Computed values

compound; symmetry; system; method; remark; result
rhombohedral TiBiAl2O6; R3, no. 146; Zr_Ti center, 1-in-4 replacement; r²SCAN; doubtful; density of states within about 0.4 eV of the Fermi energy 0.144 states/eV per atom
GdPdSb; -; (10-10) thin film, around 8 Å in thickness; HSE06; doubtful; EA 4.28 eV
rhombohedral Zr3TiN; R-3m, no. 166; O_N center, 1-in-7 replacement; r²SCAN; -; density of states within about 0.4 eV of the Fermi energy 0.875 states/eV per atom
BaHfS3; Cmmm; Bi substituting for Hf, 1 in 6; rMS-RPBEl; doubtful: it includes the strain energy of another functional's geometry; ΔE_sub 5.12 eV
orthorhombic La8Sb2SeS5; Fmmm, no. 69; -; r²SCAN; -; mean bond length at the S site for 6-fold coordination 3.031 Å
monoclinic NaBaScSi2O7; P21/m, no. 11; N_O center (site 1 of 5), 1-in-14 replacement; PBEsol; -; "total magnetic moment per cell 1 Bohr magnetons; largest atomic spin magnetic moment 0.518 Bohr magnetons"
trigonal BaTlAs(11-20); P3m1, no. 156; slab thickness = 9.2 Å; HISS+SOC; -; ionization potential (IP) 3.68 eV
BaTlSb; P63mc; (10-10) surface, 12.6 Å film; HSE06; -; "mean nearest-neighbour (NN) spacing 3.168 Å; height difference between the highest and lowest nuclei in the film 11.45 Å; shortest interatomic contact 3.040 Å"
hexagonal MgCu2In(11-20); P63/mmc, no. 194; slab thickness = 10.9 Å; HSE06; doubtful; density of states within about 0.2 eV of the Fermi energy 0.332 states/eV per atom
BaPd2Bi3; R-3m; neutral H interstitial, 24-atom cell, from the pure elements; r²SCAN; -; ΔEf 1.44 eV
Ti3Mo2Si3; Amm2; -; PBEsol; -; density of states within about 0.4 eV of the Fermi energy 0.762 states/eV per atom
monoclinic Cs2CaSe2; C2/c, no. 15; neutral V_Ca center, periodic cell with 30 atoms; HSE12s; doubtful; total magnetic moment per cell 2 Bohr magnetons